With DFT-r2SCAN, we obtain for cubic Cs3AlF6 in Fm-3m a magnetic moment of 0.0 μB per atom.

Calculations on Pb₁₂MoS₂ in P3̄m1 with r2SCAN+rVV10 yield a largest atomic moment of 1.58 μB, a magnetisation of 0.00 T, a size of the spin polarisation at Fermi level of 0.0 % and a lead of parallel spins over the best other order of -210 meV per magnetic atom.

Calculations on SrGeF₆ in R3̄m with DFT-r2SCAN yield a density of 4.59 g/cm³, an energy above competing phases of -161 meV/atom and a cohesive energy of 4.70 eV/atom.

With an optimally tuned hybrid (PBE-based), we obtain for Te2SeO7 in Pmn21 a tuned share of exact exchange at short range of 26.7 % and a spread of the Wannier function that it's tuned on of 1.05 Å².

Calculations on Cu₃NaSe₂ in C2/m with r2SCAN+rVV10 yield a volume of 18 Å³ per atom.

With DFT-r2SCAN, we obtain for VScCa₂O₆ in R3 (remark: without LO-TO splitting) a highest zone-center phonon of 806 cm⁻¹.

With DFT-r2SCAN, we obtain for Nb2BAs in P63/mmc a density of 7.57 g/cm³, a cohesive energy of 6.28 eV/atom and a states at Fermi level of 0.293 per eV per atom.

With DFT-r2SCAN, we obtain for Mg₂La₃Si₄B₆ in Amm2 a magnetic moment of 0.0 μB per atom.